| Compound | Symmetry | Case | Method | Remark | Result |
|---|---|---|---|---|---|
| zinc-blende GeSi | F-43m | Sr on Si's site | DD-RSH-CAM | - | maximum stable charge state, q_max 1 e |
| low-density amorphous InGaZnO4 (5.24 g/cm³) | - | O atom (neighbours Ga at 1.80 Å (which has 4 O), Zn at 1.91 Å (2 O), In at 2.12 Å (5 O); 3.22 Å from the defect) at an O vacancy (charge 0; the missing O was bonded to 2 In, 1 Ga and 1 Zn; nearest metals Ga at 1.6 Å, Zn at 1.7 Å, In at 2.5 Å, In at 3.2 Å and Ga at 3.8 Å) | HSE06 ΔSCF on r2SCAN geometries | not checked against measurements; a learned potential made the glass | O 1s core-level shift (CLS) from the mean O binding energy in the pristine film -0.81 eV |
| intermediate in the aqueous cleavage of the Si-O bond of Si(OH)3-OSi(OH)3 (a cluster model of SiO2) by F⁻ with NH4⁺ | - | 3 further explicit waters, etchant at 1 mol/L, its parts already together, associative path; at this point: adduct | ωB97M-V/SMD//B3LYP-D4 | - | WBI of the Si–O bond to the leaving group 0.55; intrinsic atomic orbital partial charge on the central silicon atom 1.91 e; net atomic charge of the leaving O from IAO population analysis -1.05 e; Wiberg bond index (WBI) for the new Si-F bond 0.48 |
| β-Si3N4(0001) with 6.0 NH2/nm² and 6.0 NH/nm² | - | band of the symmetric N-H stretch of weakly hydrogen-bonded NH2 bonded to Si (7 modes per cell) at the reacting site before the step N-H* + MoCl5 → N-MoCl4* + HCl, cell area 1.5 nm² | rev-vdW-DF2 | not checked against measurements | IR intensity per cell from the dynamic dipole normal to the surface 0.2 km/mol |
| intermediate of the gas-phase ligand exchange TaF5 + Al(N(CH3)2)3 → Ta(N(CH3)2)F4 + Al(N(CH3)2)2F | - | singlet, both breaking and forming bonds present | PBE0-D3(BJ)//ωB97X-D3(BJ) | not checked against measurements | enthalpy at 298 K with respect to the infinitely separated reactants -179.8 kJ/mol |
| the gas-phase reaction Zn(iPr-amd)(C2H5) → ZnH(iPr-amd) + C2H4 | - | iPr-amd: N,N'-diisopropylacetamidinate | ωB97M-V//PBE0-D3(BJ) | not checked against measurements | ΔH_rxn at 298 K 97.4 kJ/mol |
| decomposition of surface-bound CH3C(O)CHCHCHCHCH to surface-bound CH2C(O)CHCHCHCHCH and hydrogen adatom on Mo(110) | - | - | harmonic transition-state theory on r2SCAN+rVV10//rev-vdW-DF2 | the same calculation in rev-vdW-DF2 missed its lab check on barriers | log10 of the forward rate coefficient in s⁻¹ at 200 °C 5.8; log10 of the forward rate coefficient in s⁻¹ at 300 °C 7.0; log10 of the forward rate coefficient in s⁻¹ at 400 °C 7.9; common logarithm of the rate constant of the back reaction in s⁻¹ per site, at 300 °C and unit coverages 0.6 |
| Br-covered Cu(110) at a coverage of 11.2 Br atoms/nm², starting from the clean surface | - | 0.72 nm² surface cell | r2SCAN+rVV10 | a rebuilt layer, which a real surface needn't reach; this method missed its lab check on level shifts | electron work function 5.96 eV; work function change relative to the unmodified surface 1.42 eV |